trigonal NaCaYF6 (P3); HSE06; a-axis length: 5.993 Å; c-axis lattice parameter: 3.560 Å
orthorhombic RbSr2BiO5 (Immm); r²SCAN; a-axis length: 4.233 Å; unit-cell parameter b: 6.322 Å; c-axis lattice parameter: 11.59 Å
HfTi2GeO8 (Cm), In substituting for Ti (5-fold site), 1 in 6; HSE06; a-axis length: 12.37 Å; unit-cell parameter b: 3.833 Å; c-axis lattice parameter: 6.611 Å; doped-site bond distance d_avg, averaged over the 5 nearest neighbours: 2.137 Å; ΔV/V (per-atom volumes): 2.809 %
CaNiGa6 (P4/mmm); r²SCAN; a-axis length: 4.189 Å; c-axis lattice parameter: 8.027 Å
BaMg2As2O8 (R-3); r²SCAN; a-axis length: 5.004 Å; c-axis lattice parameter: 23.41 Å
tetragonal MoGe2, strontium atom occupying a molybdenum lattice site (Sr_Mo), 1 out of 9; r²SCAN; a-axis length: 3.377 Å; c-axis lattice parameter: 8.375 Å; doped-site bond distance d_avg, averaged over the 10 nearest neighbours: 2.889 Å; ΔV/V (per-atom volumes): 5.856 %
CsLaTe2 (R3m), S substituting for Te (site 1 of 2), 1 in 14; r²SCAN; a-axis length: 4.716 Å; c-axis lattice parameter: 26.98 Å; doped-site bond distance d_avg, averaged over the 3 nearest neighbours: 2.923 Å; ΔV/V (per-atom volumes): -1.758 %
triclinic PbSnS2 (P-1), gold atom occupying a tin lattice site (Au_Sn), 1 out of 8; r²SCAN (remark: doubtful: the cells may differ in a second way, such as a distortion that only some of them made, so their differences needn't come from the stated change); a-axis length: 4.239 Å; unit-cell parameter b: 7.425 Å; c-axis lattice parameter: 7.059 Å; doped-site bond distance d_avg, averaged over the 6 nearest neighbours: 3.005 Å; ΔV/V (per-atom volumes): 2.256 %
orthorhombic Ti2NbRuAl4 (Pmmm); r²SCAN; a-axis length: 3.941 Å; unit-cell parameter b: 3.975 Å; c-axis lattice parameter: 7.906 Å
monoclinic GaAlPSb (Pm), nitrogen atom occupying a phosphorus lattice site (N_P) (site 1 of 2), 1 out of 8; r²SCAN; a-axis length: 5.693 Å; unit-cell parameter b: 4.050 Å; c-axis lattice parameter: 8.160 Å; doped-site bond distance d_avg, averaged over the 4 nearest neighbours: 2.035 Å; ΔV/V (per-atom volumes): -3.663 %
orthorhombic Ba3PtAs4 (Immm); r²SCAN; a-axis length: 5.133 Å; unit-cell parameter b: 5.853 Å; c-axis lattice parameter: 16.20 Å
tetragonal Mg2NiGa8 (P4/mmm); r²SCAN; a-axis length: 4.129 Å; c-axis lattice parameter: 10.83 Å
trigonal HgPo (P3_121), aluminum atom occupying a mercury lattice site (Al_Hg), 1 out of 12; r²SCAN; a-axis length: 4.683 Å; c-axis lattice parameter: 10.69 Å; doped-site bond distance d_avg, averaged over the 4 nearest neighbours: 2.757 Å; ΔV/V (per-atom volumes): -1.177 %
tetragonal HfRhPtAl (I-4m2); r²SCAN; a-axis length: 4.121 Å; c-axis lattice parameter: 7.413 Å
W3OsS4 (P-1); r²SCAN; a-axis length: 6.357 Å; unit-cell parameter b: 6.410 Å; c-axis lattice parameter: 6.498 Å; volumetric mass density: 11.21 g/cc; nearest-neighbor distance averaged over all atoms: 2.363 Å; mean bond length at the W site for 5-fold coordination: 2.485 Å
tetragonal Cu2ZnI4 (I-42m), cadmium atom occupying a copper lattice site (Cd_Cu), 1 out of 10; r²SCAN; a-axis length: 6.159 Å; c-axis lattice parameter: 12.04 Å; doped-site bond distance d_avg, averaged over the 4 nearest neighbours: 3.070 Å; ΔV/V (per-atom volumes): 3.955 %